With HSE06, we obtain for Cd_Zn^{0} in Cd1 Hg2 Te4 Zn1 (space group P-4m2, #115) (32-atom supercell) an average outward movement of the atoms coordinating the defect site of 0.130 Å and a maximum atomic displacement in the host lattice of 0.133 Å.
With r2SCAN, we obtain for Ti_Ta^{0} in Mo3 Ta1 Ti2 (space group P3m1, #156) (36-atom supercell) an average outward movement of the atoms coordinating the defect site of -0.005 Å and a maximum atomic displacement in the host lattice of 0.017 Å.
Calculations on Si_Mo^{0} in Mo1 Si8 V1 W2 (space group P4/mmm, #123) (48-atom supercell) with r2SCAN yield an average outward movement of the atoms coordinating the defect site of 0.044 Å and a maximum atomic displacement in the host lattice of 0.050 Å.
With r2SCAN, we obtain for a neutral Se vacancy (site 2 of 2) in Pb8S4Se3Te (space group P-1) (32-atom cell) an average outward movement of the atoms coordinating the defect site of -0.092 Å and a maximum atomic displacement in the host lattice of 0.106 Å.
With r2SCAN, we obtain for V_Fe^{0} in Ba2 Fe1 O6 Ta1 (space group Fm-3m, #225) (40-atom supercell) (remark: not the ground state) an average outward movement of the atoms coordinating the defect site of 0.103 Å and a maximum atomic displacement in the host lattice of 0.103 Å.
Calculations on V_Cu^{0} in Ag1 Cu2 Ni1 (space group P4/mmm, #123) (32-atom supercell) with r2SCAN yield an average outward movement of the atoms coordinating the defect site of -0.036 Å and a maximum atomic displacement in the host lattice of 0.117 Å.
Calculations on V_Pb^{0} in Pb2 Se1 Te1 (space group I41/amd, #141) (32-atom supercell) with r2SCAN yield an average outward movement of the atoms coordinating the defect site of 0.059 Å and a maximum atomic displacement in the host lattice of 0.135 Å.
Calculations on a neutral Au vacancy in BaAgAuS2 (space group C2/m) (30-atom cell) with r2SCAN yield an average outward movement of the atoms coordinating the defect site of 0.074 Å and a maximum atomic displacement in the host lattice of 0.238 Å.
With r2SCAN, we obtain for Al_In^{0} (site 1 of 3) in Al5 As7 In3 P1 (space group R3m, #160) (48-atom supercell) an average outward movement of the atoms coordinating the defect site of -0.143 Å and a maximum atomic displacement in the host lattice of 0.162 Å.
With r2SCAN, we obtain for V_Al^{0} (site 2 of 3) in Al4 Ba2 Ga3 Mg1 (space group P-4m2, #115) (30-atom supercell) an average outward movement of the atoms coordinating the defect site of 0.088 Å and a maximum atomic displacement in the host lattice of 0.147 Å.
With r2SCAN, we obtain for V_Ge^{0} (5-fold site) in Ge3 La2 Rh4 Si1 (space group P-4m2, #115) (30-atom supercell) an average outward movement of the atoms coordinating the defect site of 0.074 Å and a maximum atomic displacement in the host lattice of 0.423 Å.
With r2SCAN, we obtain for V_Sc^{0} (site 1 of 2) in Cd1 O6 Sc2 Sn1 (space group R3, #146) (40-atom supercell) an average outward movement of the atoms coordinating the defect site of 0.206 Å and a maximum atomic displacement in the host lattice of 0.385 Å.
Calculations on a neutral As vacancy (site 2 of 2) in GaAl5As2Sb4 (space group P3m1) (48-atom cell) with r2SCAN yield an average outward movement of the atoms coordinating the defect site of -0.110 Å and a maximum atomic displacement in the host lattice of 0.433 Å.
With r2SCAN, we obtain for Zr_Zn^{0} in Ru1 Zn3 Zr2 (space group R-3m, #166) (24-atom supercell) an average outward movement of the atoms coordinating the defect site of 0.073 Å and a maximum atomic displacement in the host lattice of 0.099 Å.
Calculations on V_Zr^{0} in Ge2 Hf1 Ta2 Zr1 (space group I4mm, #107) (30-atom supercell) with r2SCAN yield an average outward movement of the atoms coordinating the defect site of -0.042 Å and a maximum atomic displacement in the host lattice of 0.043 Å.
Calculations on a neutral Pt-on-As antisite in Pt5TlAs (space group P4/mmm) (28-atom cell) with r2SCAN yield an average outward movement of the atoms coordinating the defect site of 0.088 Å and a maximum atomic displacement in the host lattice of 0.099 Å.
Calculations on a neutral Bi-on-Ga antisite (12-fold site) in Sr5Ga5Bi (space group P-6m2) (33-atom cell) with r2SCAN yield an average outward movement of the atoms coordinating the defect site of 0.129 Å and a maximum atomic displacement in the host lattice of 0.281 Å.
With r2SCAN+rVV10, we obtain for V_W^{0} (next to 4 Se and 2 Te) in Mo1 Se3 Te1 W1 (space group Pmm2, #25) (24-atom supercell) an average outward movement of the atoms coordinating the defect site of 0.010 Å and a maximum atomic displacement in the host lattice of 0.254 Å.
Calculations on Ir_In^{0} in In1 Ir2 Mg1 (space group P4/mmm, #123) (32-atom supercell) with r2SCAN yield an average outward movement of the atoms coordinating the defect site of -0.062 Å and a maximum atomic displacement in the host lattice of 0.063 Å.
With r2SCAN, we obtain for V_Pd^{0} (11-fold site) in Au1 In3 Pd5 (space group P63/mcm, #193) (36-atom supercell) an average outward movement of the atoms coordinating the defect site of -0.071 Å and a maximum atomic displacement in the host lattice of 0.308 Å.
With r2SCAN, we obtain for V_Ga^{0} (next to 8 Ga, 2 Hf and 2 Zr) in Ga6 Hf1 Zr1 (space group P4/mmm, #123) (32-atom supercell) an average outward movement of the atoms coordinating the defect site of -0.054 Å and a maximum atomic displacement in the host lattice of 0.123 Å.
Calculations on V_La^{0} (15-fold site) in La4 Mg3 (space group P2/m, #10) (28-atom supercell) with PBEsol yield an average outward movement of the atoms coordinating the defect site of 0.025 Å and a maximum atomic displacement in the host lattice of 0.216 Å.
With r2SCAN, we obtain for V_Ba^{0} in Au1 Ba2 In1 O4 (space group P4/mmm, #123) (32-atom supercell) an average outward movement of the atoms coordinating the defect site of 0.202 Å and a maximum atomic displacement in the host lattice of 0.256 Å.
With r2SCAN, we obtain for a neutral F vacancy in LiTl2FeF6 (space group Fm-3m) (40-atom cell) (remark: doubtful: the run may have ended in a false, metastable or unconverged electronic or spin state) an average outward movement of the atoms coordinating the defect site of 0.200 Å and a maximum atomic displacement in the host lattice of 0.205 Å.
With r2SCAN, we obtain for V_Al^{0} in Al1 Au2 Ba1 Sn1 (space group P4/nmm, #129) (30-atom supercell) an average outward movement of the atoms coordinating the defect site of -0.062 Å and a maximum atomic displacement in the host lattice of 0.592 Å.
With r2SCAN, we obtain for V_In^{0} in Ag1 Cu3 In1 (space group P-1, #2) (30-atom supercell) an average outward movement of the atoms coordinating the defect site of -0.062 Å and a maximum atomic displacement in the host lattice of 0.300 Å.
Calculations on a neutral Ag vacancy (site 1 of 3) in Ba2Ag4Ga3Al (space group C222) (30-atom cell) with r2SCAN yield an average outward movement of the atoms coordinating the defect site of -0.045 Å and a maximum atomic displacement in the host lattice of 0.316 Å.
With r2SCAN, we obtain for V_N^{0} (next to 6 Nb) in C2 N4 Nb5 W1 (space group Imm2, #44) (24-atom supercell) an average outward movement of the atoms coordinating the defect site of 0.023 Å and a maximum atomic displacement in the host lattice of 0.035 Å.
With r2SCAN, we obtain for a neutral Zr vacancy (3-fold site) in Zr4InN3 (space group P63/mmc) (48-atom cell) an average outward movement of the atoms coordinating the defect site of 0.070 Å and a maximum atomic displacement in the host lattice of 0.097 Å.
With HSE06, we obtain for a neutral Ba-on-Ti antisite in Ba3Ti2SnO9 (space group Cmm2) (30-atom cell) (remark: doubtful: the result may have an error that comes from the set-up or the analysis) an average outward movement of the atoms coordinating the defect site of 0.368 Å.
Calculations on V_Cd^{0} (next to 4 Te) in Cd2 Hg2 S1 Te3 (space group P3m1, #156) (32-atom supercell) with r2SCAN yield an average outward movement of the atoms coordinating the defect site of -0.256 Å and a maximum atomic displacement in the host lattice of 0.281 Å.
Calculations on V_N^{0} in C1 N1 Zr6 (space group P-31c, #163) (32-atom supercell) with r2SCAN yield an average outward movement of the atoms coordinating the defect site of 0.054 Å and a maximum atomic displacement in the host lattice of 0.074 Å.